{"compound": "gas-phase reaction SnCl2 + H2O → SnCl(OH) + HCl", "method": "transition-state theory on ωB97M(2)//ωB97M-V", "remark": "not checked against measurements; the saddle lies below the separated products; the barrier from the reactants' complex may be much higher", "log10 of the rate per molecule in s⁻¹ under 100 Pa of the co-reactant (200 °C)": 0.0, "log10 of the rate per molecule in s⁻¹ under 100 Pa of the co-reactant (300 °C)": 0.5, "log10 of the rate per molecule in s⁻¹ under 100 Pa of the co-reactant (400 °C)": 0.8}
{"compound": "gas-phase reaction InMe2(OiPr) + NH3 → InMe2(NH2) + iPrOH", "method": "transition-state theory on PBE0-D3(BJ)", "remark": "not checked against measurements; the saddle lies below the separated products; the reactants first form a complex; the barrier from the reactants' complex may be much higher", "log10 of the rate per molecule in s⁻¹ under 100 Pa of the co-reactant (200 °C)": 5.6, "log10 of the rate per molecule in s⁻¹ under 100 Pa of the co-reactant (300 °C)": 5.0, "log10 of the rate per molecule in s⁻¹ under 100 Pa of the co-reactant (400 °C)": 4.6}
{"compound": "gas-phase reaction Rh(acac)3 + H2 → RhH(acac)2 + Hacac", "system": "acac: acetylacetonato", "method": "transition-state theory on PBE0-D3(BJ)", "remark": "not checked against measurements; oxidative addition wasn't searched", "log10 of the rate per molecule in s⁻¹ under 100 Pa of the co-reactant (200 °C)": -12.2, "log10 of the rate per molecule in s⁻¹ under 100 Pa of the co-reactant (300 °C)": -9.0, "log10 of the rate per molecule in s⁻¹ under 100 Pa of the co-reactant (400 °C)": -6.9}
{"compound": "gas-phase reaction MoCl5 + HF → MoFCl4 + HCl", "method": "transition-state theory on CCSD(T)//PBE0-D3(BJ)", "remark": "not checked against measurements; the barrier from the reactants' complex may be much higher", "log10 of the rate per molecule in s⁻¹ under 100 Pa of the co-reactant (200 °C)": -0.3, "log10 of the rate per molecule in s⁻¹ under 100 Pa of the co-reactant (300 °C)": 0.3, "log10 of the rate per molecule in s⁻¹ under 100 Pa of the co-reactant (400 °C)": 0.7}
{"compound": "gas-phase reaction W(NEt2)6 + NH3 → W(NH2)(NEt2)5 + HNEt2", "method": "transition-state theory on ωB97M(2)//PBE0-D3(BJ)", "remark": "not checked against measurements; the barrier from the reactants' complex may be much higher", "log10 of the rate per molecule in s⁻¹ under 100 Pa of the co-reactant (200 °C)": -30.4, "log10 of the rate per molecule in s⁻¹ under 100 Pa of the co-reactant (300 °C)": -24.8, "log10 of the rate per molecule in s⁻¹ under 100 Pa of the co-reactant (400 °C)": -20.8}
{"compound": "the gas-phase reaction SiMe2(NMe2)2 + HF → SiMeF(NMe2)2 + CH4", "method": "transition-state theory on ωB97M-V//PBE0-D3(BJ)", "remark": "not checked against measurements; the barrier from the reactants' complex may be much higher", "log10 of the rate per molecule in s⁻¹ under 100 Pa of the co-reactant (200 °C)": -12.6, "log10 of the rate per molecule in s⁻¹ under 100 Pa of the co-reactant (300 °C)": -10.0, "log10 of the rate per molecule in s⁻¹ under 100 Pa of the co-reactant (400 °C)": -8.2}
{"compound": "the gas-phase reaction SiBr4 + NH3 → SiBr3(NH2) + HBr", "method": "transition-state theory on PBE0-D3(BJ)", "remark": "not checked against measurements; the barrier from the reactants' complex may be much higher", "log10 of the rate per molecule in s⁻¹ under 100 Pa of the co-reactant (200 °C)": -3.0, "log10 of the rate per molecule in s⁻¹ under 100 Pa of the co-reactant (300 °C)": -2.0, "log10 of the rate per molecule in s⁻¹ under 100 Pa of the co-reactant (400 °C)": -1.3}
{"compound": "gas-phase reaction SiH3(NSi2H6) + H2O → SiH2(NSi2H6)(OH) + H2", "system": "NSi2H6: disilylamido", "method": "transition-state theory on ωB97M-V//PBE0-D3(BJ)", "remark": "not checked against measurements; the barrier from the reactants' complex may be much higher", "log10 of the rate per molecule in s⁻¹ under 100 Pa of the co-reactant (200 °C)": -12.2, "log10 of the rate per molecule in s⁻¹ under 100 Pa of the co-reactant (300 °C)": -9.6, "log10 of the rate per molecule in s⁻¹ under 100 Pa of the co-reactant (400 °C)": -7.8}